Calculated properties

compound; system; theory; remark; result
rocksalt PbS; Rh atom occupying a Pb lattice site (Rh_{Pb}); G0W0 from r2SCAN + r2SCAN+rVV10 relaxation energies; "spin-orbit coupling matters here, and is left out; less sure for a partly filled d or f shell; a charge may not be stable; not converged with the cell's size; not checked against measurements"; charge-state transition level (2-/3-) referenced to the VBM 0.99 eV
surface reaction HCOOH* → HCO* + OH* on the (0001) facet of Ru precovered with 2.5 acac nm⁻²; 1.59 nm² cell, acac: acetylacetonate; RPBE//rev-vdW-DF2; "any barrier to entering the layer is left out; the top lies below the separated reactants or products"; transition-state energy referenced to the vapor-phase reactant 0.39 eV
zincblende InP; Be atom occupying an In lattice site adjacent to a Se atom occupying a P lattice site (Be_{In}–Se_{P}), charge 0, atom: In with 3 P at 2.54 to 2.55 Å and 1 Se at 2.71 Å, 2.7 Å from the defect; PBEsol ΔSCF on r2SCAN geometries; "such values missed their lab check, which had only other elements; one k-point can split like atoms by about 0.3 eV"; change in indium 3d binding energy from its perfect-crystal value 0.24 eV
bilayer of GaSe-type Ga2SSe (S-Ga-Ga-Se from the bottom) on GaS in AbbA CbbC stacking; atomic planes listed from the bottom, A/B/C for anions, layers strained to share one in-plane unit cell; HSE06 on r2SCAN+rVV10 geometries; not checked against measurements; calculated VBM–CBM gap 2.78 eV
aqueous conversion of [VO(C2H5O7P2)(OH)(H2O)2]²⁻ (distorted octahedral, doublet, ligand bound by 2 phosphoryl O, protonated at alcohol O and phosphoryl O) to [VO(C2H4O7P2)(H2O)2]²⁻ (trigonal bipyramidal, doublet, ligand bound by 2 phosphoryl O, protonated at alcohol O); "balanced by liquid water; ligand, in any protonation state: 1-hydroxyethane-1,1-diphosphonate"; PBE0-D3(BJ)/SMD//B3LYP-D4 with no outer waters; not checked against measurements; standard Gibbs energy change (ΔG°, 25 °C) 8.5 kJ/mol
sphalerite-type CdTe; Ag atom occupying a Cd lattice site adjacent to H in an interstitial position (Ag_{Cd}–H_{i}), charge 0, C3v symmetry, local vibrational mode: the 2nd highest of 2, a bend or wag of H across its bonds to Te and Ag, 2-fold degenerate; r²SCAN; -; fraction of the mode's kinetic energy localized on the defect's H atom 0.98
amorphous Si40C44H60 (SiC:H, [H] = 42 at.%); reaction Si-C + CH3OH → Si-OCH3 + H-C of one molecule with one Si-C bond, at one 1.89 Å Si–C bond chosen for a low-energy product, with the attacked Si bonded to 4 C and the leaving C bonded to 1 H and 3 Si at 84°, 113° and 116° to the bond; rev-vdW-DF2 on r2SCAN+rVV10 geometries; "not checked against measurements; the glass is a bond-switching model"; insertion energy of the intact molecule from the gas phase to a site beside the bond in the empty glass 0.11 eV
a-HfO2 on a-Al2O3; "O atom (bonded to 4 Hf at 2.02 to 2.19 Å; 1.9 Å from the defect's centre; 1.6 Å into the amorphous HfO2 from the interface) at an O vacancy (charge +2; 0.5 Å into the amorphous HfO2 from the interface) in a stack"; PBEsol ΔSCF on HSE06 geometries; "atoms' shifts narrowly missed their lab check; one small model of the interface; includes a wider rearrangement of the stack; atoms move off their sites"; "O 1s chemical shift relative to the same atom in the absence of the defect 0.72 eV; initial-state O 1s binding energy shift relative to the same atom in the defect-free structure 0.60 eV; ΔE_B^final(O 1s), screening term only, vs. the same atom without the defect 0.12 eV"